Computed values

Crystal, Symmetry, Method, Range-separation parameter [Å⁻¹]
weberite-type Y3TaO7, C222_1, a fit to the RPA's screening (on r2SCAN's bands), 1.42
LuScO3, R3c, a fit to the RPA's screening (on r2SCAN's bands), 1.47
CaZrO3, R-3, a fit to the RPA's screening (on r2SCAN's bands), 1.42
tetragonal zinc gallium tantalum nitride (Zn2GaTaN4), I-42m, a fit to the RPA's screening (on r2SCAN's bands), 1.42